{"compound": "quartz (silica)", "space_group": "P3₂21", "system": "substitutional Te on the O site, total spin moment of 1 μB in the +1 charge state and 0 μB in the 0 charge state", "method": "DFT-HSE06", "remark": "such values missed their lab check", "FWHM at 0 K of the luminescence from electron capture by a centre of charge +1 [eV]": 0.59, "spectral width of the emission at T = 0 K (h⁺ capture, initial q = 0) [eV]": 0.58}
{"compound": "InGaZnO₄ in a low-density amorphous state at 5.24 g/cm³", "system": "H atom (of a hydroxyl; nearest O at 0.975 and 2.35 Å; its O has Zn at 1.97 Å (which has 4 O), In at 2.12 Å (4 O), In at 2.49 Å (6 O)) at interstitial H (charge +1; as a hydroxyl; nearest metals Zn at 2.4 Å, In at 2.6 Å, In at 2.9 Å, In at 3.1 Å and Ga at 3.2 Å)", "method": "HSE06 on r2SCAN geometries", "remark": "such values missed their lab check, which had only other elements; a learned potential made the glass", "²H quadrupolar coupling constant (C_Q) [MHz]": 0.273, "EFG asymmetry parameter η": 0.03}